Calculated properties

crystal	space group	system	theory	remark	result
Ag₂CuSiSe₄	I4̄2m	-	SevenNet-0 (machine-learned potential)	-	Voigt–Reuss–Hill shear modulus 10.83 GPa; Young's modulus (Voigt–Reuss–Hill average) 30.35 GPa; C11 56.33 GPa; C12 45.04 GPa; C13 48.32 GPa; C33 67.95 GPa
magnesium scandium selenide	I4̄	-	PET-OMat-S+D3(BJ) (machine-learned potential)	-	Voigt–Reuss–Hill shear modulus 8.00 GPa; Young's modulus (Voigt–Reuss–Hill average) 21.86 GPa; C11 32.99 GPa; C12 23.98 GPa; C13 24.20 GPa; C33 33.00 GPa
ordered Ba₀.₅Sr₀.₅Zn	R3m	-	MACE-MPA-0 (machine-learned potential)	-	Voigt–Reuss–Hill shear modulus 8.57 GPa; Young's modulus (Voigt–Reuss–Hill average) 21.66 GPa; C11 32.41 GPa; C12 10.09 GPa; C13 9.77 GPa; C33 18.66 GPa
Fr₃RbCu₄	Pmmm	lattice fixed to that of Fr₃RbAu₄	r²SCAN	-	Voigt–Reuss–Hill shear modulus 6.40 GPa; Young's modulus (Voigt–Reuss–Hill average) 15.84 GPa; Hill-averaged Poisson ratio 0.237; polycrystalline longitudinal sound velocity 1.870 km/s; aggregate shear-wave velocity V_S 1.098 km/s; Debye temperature from elastic wave velocities 106.5 K
KAlTe₂	C2/c	-	r²SCAN	-	Voigt–Reuss–Hill shear modulus 6.99 GPa; Young's modulus (Voigt–Reuss–Hill average) 17.93 GPa; Hill-averaged Poisson ratio 0.284; polycrystalline longitudinal sound velocity 2.543 km/s; aggregate shear-wave velocity V_S 1.397 km/s
ordered Zr₀.₅Ti₀.₅Co	P4/mmm	ordered, space group P4/mmm, 67% unlike pairs	EAM (force field)	-	Voigt–Reuss–Hill shear modulus 38.45 GPa; Young's modulus (Voigt–Reuss–Hill average) 105.3 GPa; maximum zone-centre vibrational frequency of the computational cell 292.4 1/cm; energy per atom referenced to the Fm3̄m atomic arrangement 6.385 meV atom⁻¹; Hill-averaged Poisson ratio 0.369; polycrystalline longitudinal sound velocity 5.106 km/s
ScHfZr6	P-6m2	-	PET-OMat-S (machine-learned potential)	-	Voigt–Reuss–Hill shear modulus 46.31 GPa; Young's modulus (Voigt–Reuss–Hill average) 118.2 GPa; C11 153.2 GPa; C12 49.38 GPa; C13 55.14 GPa; C33 170.0 GPa
ordered Sn₀.₁₂₅Si₀.₈₇₅	P4̄m2	lattice fixed to that of GeSi₇	GFN1-xTB (tight binding)	-	Voigt–Reuss–Hill shear modulus 36.04 GPa; Young's modulus (Voigt–Reuss–Hill average) 96.53 GPa; C11 156.8 GPa; C12 59.40 GPa; C13 82.54 GPa; C33 137.4 GPa
SrNbF₆	Fm3̄m	-	GGA-PBEsol	-	Voigt–Reuss–Hill shear modulus 18.81 GPa; Young's modulus (Voigt–Reuss–Hill average) 50.36 GPa; C11 137.6 GPa; C12 9.33 GPa; C44 5.50 GPa; Hill-averaged Poisson ratio 0.339
Cr₃Mg₄Al₄	Cm	-	PET-OMat-S (machine-learned potential)	-	Voigt–Reuss–Hill shear modulus 30.80 GPa; Young's modulus (Voigt–Reuss–Hill average) 79.85 GPa; Hill-averaged Poisson ratio 0.296; polycrystalline longitudinal sound velocity 5.788 km/s; aggregate shear-wave velocity V_S 3.115 km/s; Debye temperature from elastic wave velocities 401.3 K
Nb₃VO₆	P6₃22	-	MACE-MPA-0 (machine-learned potential)	-	Voigt–Reuss–Hill shear modulus 89.98 GPa; Young's modulus (Voigt–Reuss–Hill average) 224.5 GPa; C11 378.6 GPa; C12 156.2 GPa; C13 36.20 GPa; C33 215.6 GPa
ordered WS₀.₅Se₁.₅	P3m1	-	rev-vdW-DF2	-	Voigt–Reuss–Hill shear modulus 39.47 GPa; Young's modulus (Voigt–Reuss–Hill average) 94.82 GPa; C11 204.3 GPa; C12 41.40 GPa; C13 11.33 GPa
CuTaVO₆	P1̄	ordered, space group P1̄, 67% unlike pairs	PET-OMat-S (machine-learned potential)	not the ground state	Voigt–Reuss–Hill shear modulus 49.47 GPa; Young's modulus (Voigt–Reuss–Hill average) 126.1 GPa; maximum zone-centre vibrational frequency of the computational cell 852.9 1/cm; energy per atom referenced to the P1 atomic arrangement -5.604 meV atom⁻¹; Hill-averaged Poisson ratio 0.274; polycrystalline longitudinal sound velocity 5.157 km/s
Sr₃NbN₃	Cmcm	-	PET-OMat-S (machine-learned potential)	-	Voigt–Reuss–Hill shear modulus 36.64 GPa; Young's modulus (Voigt–Reuss–Hill average) 93.16 GPa; Hill-averaged Poisson ratio 0.271; polycrystalline longitudinal sound velocity 5.023 km/s; aggregate shear-wave velocity V_S 2.815 km/s; Debye temperature from elastic wave velocities 341.3 K
CrHfPt₆	P4/mmm	-	PET-OMat-S (machine-learned potential)	-	Voigt–Reuss–Hill shear modulus 90.06 GPa; Young's modulus (Voigt–Reuss–Hill average) 237.3 GPa; C11 295.8 GPa; C12 183.4 GPa; C13 170.8 GPa; C33 307.4 GPa
La2NiCuSi4	Amm2	-	MACE-MPA-0 (machine-learned potential)	-	Voigt–Reuss–Hill shear modulus 58.03 GPa; Young's modulus (Voigt–Reuss–Hill average) 143.5 GPa; Hill-averaged Poisson ratio 0.236; polycrystalline longitudinal sound velocity 5.402 km/s; aggregate shear-wave velocity V_S 3.176 km/s; Debye temperature from elastic wave velocities 396.4 K
MgNiN	P4/mmm	-	MACE-MPA-0 (machine-learned potential)	-	Voigt–Reuss–Hill shear modulus 56.82 GPa; Young's modulus (Voigt–Reuss–Hill average) 147.3 GPa; C11 167.4 GPa; C12 43.86 GPa; C13 66.98 GPa; C33 551.9 GPa
FePt9Cu2	P4/mmm	-	PET-OMat-S (machine-learned potential)	-	Voigt–Reuss–Hill shear modulus 70.84 GPa; Young's modulus (Voigt–Reuss–Hill average) 190.4 GPa; C11 265.2 GPa; C12 171.5 GPa; C13 173.3 GPa; C33 266.7 GPa
ordered Cd₀.₇₅Hg₀.₂₅Se₀.₂₅S₀.₇₅	P1	-	MACE-MPA-0 (machine-learned potential)	-	Voigt–Reuss–Hill shear modulus 13.66 GPa; Young's modulus (Voigt–Reuss–Hill average) 37.36 GPa; maximum zone-centre vibrational frequency of the computational cell 263.1 1/cm; energy per atom referenced to the Amm2 atomic arrangement 1.521 meV atom⁻¹; Hill-averaged Poisson ratio 0.368; polycrystalline longitudinal sound velocity 3.480 km/s
ordered LiLuPdSi₀.₅Ge₀.₅	R3m	-	GGA-PBEsol	-	Voigt–Reuss–Hill shear modulus 47.96 GPa; Young's modulus (Voigt–Reuss–Hill average) 125.1 GPa; C11 184.0 GPa; C12 74.37 GPa; C13 60.76 GPa
In4Al3NP6	R3m	-	PET-OMat-S (machine-learned potential)	-	Voigt–Reuss–Hill shear modulus 37.56 GPa; Young's modulus (Voigt–Reuss–Hill average) 96.07 GPa; C11 126.8 GPa; C12 46.42 GPa; C13 39.58 GPa; C33 147.9 GPa
Y₃CuO₆	P1̄	-	N12	-	Voigt–Reuss–Hill shear modulus 68.13 GPa; Young's modulus (Voigt–Reuss–Hill average) 177.7 GPa; Hill-averaged Poisson ratio 0.304; polycrystalline longitudinal sound velocity 6.561 km/s; aggregate shear-wave velocity V_S 3.483 km/s
Re7Fe	Fm-3m	-	r²SCAN	doubtful	Voigt–Reuss–Hill shear modulus 164.4 GPa; Young's modulus (Voigt–Reuss–Hill average) 425.7 GPa; C11 485.4 GPa; C12 275.8 GPa; C44 222.3 GPa; Hill-averaged Poisson ratio 0.295
Ta₅V₃N₆	C2/m	-	PET-OMat-S (machine-learned potential)	-	Voigt–Reuss–Hill shear modulus 129.3 GPa; Young's modulus (Voigt–Reuss–Hill average) 334.1 GPa; Hill-averaged Poisson ratio 0.292; polycrystalline longitudinal sound velocity 6.027 km/s; aggregate shear-wave velocity V_S 3.268 km/s; Debye temperature from elastic wave velocities 485.4 K